First-principles data

hybrid DFT (HSE06) predicts that a Be atom occupying a Si lattice site (Be(Si)) in 4H-SiC (P63mc, No. 186) (4H polytype, charge -1, spin 1/2, on the hexagonal site of Si, about Cs symmetry, nucleus: C with 4 Si at 1.88 to 1.90 Å, 2.95 Å from the atom with the most spin) has an isotropic ¹³C hyperfine coupling a of 11.5 MHz, an axial ¹³C hyperfine coupling b (A∥ = a + 2b) of 4.29 MHz, a net spin on the atom (in its Voronoi cell) of 0.038 electrons, a net s spin on the atom (in its PAW sphere) of 0.002 electrons and a net p spin on the atom (in its PAW sphere) of 0.022 electrons. DD-PBE0 on HSE06 geometries gives a substitutional Se impurity (Se(C)) in C (Fd-3m, No. 227) (charge +1, spin 1/2, about Cs symmetry, nucleus: C with 3 C at 1.49 to 1.54 Å and 1 Se at 1.80 Å, 1.8 Å from the atom with the most spin, mean of 2 alike) an isotropic ¹³C hyperfine coupling a of 85.1 MHz, an axial ¹³C hyperfine coupling b (A∥ = a + 2b) of 15.7 MHz and a net spin on the atom (in its Voronoi cell) of 0.133 electrons.